Simulation summary

Ag7Cu2 [C2/m], neutral Ag vacancy (site 3 of 4), 36-atom cell, Cu-rich by PBEsol => defect formation enthalpy ΔHf 1.16 eV
BiSb₅Se₃Te₆ [P3m1, no. 156], neutral point defect Se_Te (site 5 of 6), relative to the pure elements, supercell of 45 atoms by HSE06+D3(BJ) (remark: doubtful: it includes the strain energy of another functional's geometry) => defect formation enthalpy ΔHf 0.00 eV